{"formula": "Sc2Mn3Zn2Cd2", "sg": "Fmm2", "xc": "DFT-r2SCAN", "avg. distance from Cd to its 13 NNs [Å]": 2.923}